crystal  symmetry  system  lab value  method  remark  static dielectric constant
rock-salt magnesium monosulfide  -  [001] axis strained uniaxially by -1.5%  unstrained MgS (rock salt, Fm-3m): static permittivity = 11  DFT-PBEsol  -  14.4
anatase-type SnO2  I41/amd  -  SnO2 (P42/mnm): static permittivity = 12.6  DFT (LDA)  -  9.2
CdMgSTe  R3m  +2% biaxial strain in the (10-10) plane  -  DFT-PBE  doubtful  10.1
zinc rhodate (ZnRh₂O₄)  Fd-3m  -  -  DFT-PBE  doubtful  13.0